First-principles data

compound, space group, system, theory, result
trigonal Ir1 Ru3, P3m1, under biaxial strain of -1.2% in the (0001) plane, GGA-PBEsol, a-axis lattice constant 2.668 Å; c 25.83 Å; crystal density 15.50 g/cm³; mean distance to the closest neighbouring atom 2.629 Å; shortest bond length from Ru to its first coordination sphere 2.596 Å; maximum distance from Ru to its first-shell neighbors 2.683 Å
Hf3MoC4, I4/mmm, -, PBEsol+DMFT, largest screened d-shell local moment in the paramagnetic phase 0.173 μ_B; highest instantaneous on-site magnetic moment of the d electrons 1.749 μ_B; quasiparticle mass renormalisation 1.063
trigonal Co3 Ga2 Mn1, P-3m1, at a pressure of 3 GPa, r²SCAN, a-axis lattice constant 4.006 Å; c 9.842 Å; crystal density 9.012 g/cm³; mean distance to the closest neighbouring atom 2.422 Å; shortest bond length from Mn to its first coordination sphere 2.440 Å; maximum distance from Mn to its first-shell neighbors 2.508 Å
rhombohedral In3 Te4, R-3m, -, HSE06+D3(BJ), computed electronic band gap 0.00 eV
orthorhombic Mo1 Si1 V1, Pnma, -, PET-OMat-S (machine-learned potential), heat of formation -0.44 eV per atom
cubic Ba1 In1 O3, Pm-3m, -, GGA-PBEsol, heat of formation -1.85 eV per atom
rhombohedral Al3 Cu1 Rh4, R-3m, +0.5% strain applied along the [1-100] axis, r²SCAN, volume per atom 13.1 Å³ per atom
tetragonal Cl5 Mo1 O1 Rb2, I4mm, -, HSE06, volume per atom 28.7 Å³ per atom
Fe14CoPb, Cmmm, -, optPBE-vdW, net spin moment 2.13 μB/atom
FeNO4, C2, -, PBEsol+DMFT, computed electronic band gap 4.62 eV
CeSF, P4/nmm, -, PBEsol+SOC, density of states within about 0.2 eV of the Fermi energy 2.256 states/eV per atom; maximum local spin moment 0.807 μ_B; highest atom-resolved orbital moment mL in absolute value 0.915 μ_B
Sr2Mg2ZnAu3In4, Cm, -, r²SCAN, crystal density 7.671 g/cm³; mean distance to the closest neighbouring atom 2.885 Å; a-axis lattice constant 17.23 Å; b 4.690 Å; c 8.130 Å; β (conventional cell) 118.0 °
Zr5Sn2C3, R-3m, -, PET-OMAD-S (machine-learned potential), GH 84.28 GPa; aggregate Young's modulus Y (VRH) 208.5 GPa; C11 244.9 GPa; C12 79.53 GPa; C13 75.52 GPa; C33 239.9 GPa
orthorhombic C1 Cr2 N3 Ti2, Cmm2, "+1.5% strain along the [001] axis, no transverse cell relaxation", MACE-MPA-0 (machine-learned potential), E_strained − E_unstrained 1.885 meV/atom; uniaxial stress σ (positive in tension) 4.285 GPa
tetragonal Cu4 Ni1 Pt2 Rh1, I4/mmm, "(001) biaxial strain, ε∥ = -1.5%, ε⊥ = 0", PBEsol+SOC, density of states within about 0.2 eV of the Fermi energy 1.289 states/eV per atom
triclinic C7H8O2Te, P-1, +1.5% strain applied along the [010] axis, HSE06+D3, maximum distance from O to its first-shell neighbors 1.423 Å; ⟨ε⊥⟩ -0.300 %